Simulation summary

crystal & space group & functional & remark & highest optical phonon frequency at Γ [cm^-1] \\
\hline
In3P2As & Pmn2_1, #31 & PBEsol & without LO-TO splitting & 329 \\